Simulation summary

At the SevenNet-l3i5 (machine-learned potential) level, PuNTe (P4/nmm) (+3% biaxial strain in the (001) plane, other dimensions held) shows a total energy per atom referenced to zero strain of 66.16 meV atom⁻¹ and a mean in-plane stress (negative in compression) of 19.18 GPa.

At the r2SCAN level, monoclinic Al2InGa5As7Sb (Pm, No. 6) (ε_[001] = -1%, uniaxial) shows a total energy per atom referenced to zero strain of 0.940 meV atom⁻¹ and a uniaxial stress (tension positive) of -1.213 GPa.

According to PBEsol, rhombohedral Ga5Al2P3Sb4 (R3m, No. 160) ((0001) biaxial strain, ε = +3%) has a total energy per atom referenced to zero strain of 17.41 meV atom⁻¹ and a mean in-plane stress (negative in compression) of 3.631 GPa.

At the CHGNet 0.3.0 (machine-learned potential) level, orthorhombic Co4Ni5Pt (Amm2, No. 38) ([100], [001] shear strain component = +5.4%) shows a total energy per atom referenced to zero strain of 8.236 meV atom⁻¹ and a shear stress component of 4.516 GPa.